PuIr2Si2 (plutonium iridium silicide) (P4/nmm), (100)-oriented surface, 4.1 Å film by PBEsol (remark: not the ground state) => density of states N(E) averaged over approximately EF ± 0.2 eV 2.207 states/eV per atom, DOS spin polarization near EF 79.24 %
DyCuSb2 (dysprosium copper antimonide) (P4/nmm) by HSE06 => theoretical energy band gap 0.00 eV
YPt2Ge2 (yttrium platinum germanide) (P4/nmm) by PBEsol => bulk modulus K 144 GPa
Ta3TiC4 (tantalum titanium carbide) (I4/mmm) by r2SCAN => average volume per atom 10.9 A^3/atom
TaW3SSe7 (Cm), Te substituting for Se (site 4 of 7), 14.3% Te by optB86b-vdW => density of states N(E) averaged over approximately EF ± 0.4 eV 0.310 states/eV per atom
ordered Hf0.5Zr0.5SeTe (P3m1) by r2SCAN-L => density of states N(E) averaged over approximately EF ± 0.4 eV 0.221 states/eV per atom
CdZn5S6 (cadmium zinc sulfide) (Cm), neutral S vacancy defect (Vac_S) (site 5 of 6), 24-atom cell by HSE12 => theoretical largest Eg near the Fermi energy 2.542 eV, theoretical energy gap between occupied and unoccupied states 2.542 eV
AuCoS2 (gold cobalt sulfide) (P2/c), neutral Au on the S site (Au_S), 32-atom cell by HSE06 => theoretical largest Eg near the Fermi energy 0.994 eV, theoretical energy gap between occupied and unoccupied states 0.000 eV
ordered In0.4Al0.6P0.6Sb0.4 (R3m), (11-20)-oriented surface, 4.2 Å film by HLE16 => EA 4.34 eV
Y-Sc-Ag compound Y3ScAg2 (P4/mmm), (110)-oriented surface, 10.1 Å film by HSEsol => density of states N(E) averaged over approximately EF ± 0.2 eV 0.749 states/eV per atom
MgY3Sc3Se8 (magnesium yttrium scandium selenide) (R-3m), neutral Sc on the Se site (Sc_Se) (5-fold site), 30-atom cell by PBEsol => density of states N(E) averaged over approximately EF ± 0.4 eV 0.461 states/eV per atom
Ir-Al-In-Sn compound Ir4Al2InSn3 (Pm) by PBEsol+SOC => density of states N(E) averaged over approximately EF ± 0.4 eV 0.352 states/eV per atom
NbSeSnTe3 (Pm) by HSE03 => density of states N(E) averaged over approximately EF ± 0.4 eV 0.339 states/eV per atom
A15 Nb3Pt (Pm-3n), Hf substitutional on Nb (Hf_Nb), 1 in 24 by PET-OMat-S (machine-learned potential) => energy of substitution -0.17 eV
Ag-Ga-Al compound Ag2GaAl4 (R-3m) by PBEsol => density of states N(E) averaged over approximately EF ± 0.4 eV 0.314 states/eV per atom
LiZnCl3 (lithium zinc chloride) (Cmc21), 2D form, 1 layer by HSE06+D3(BJ) => EA 2.49 eV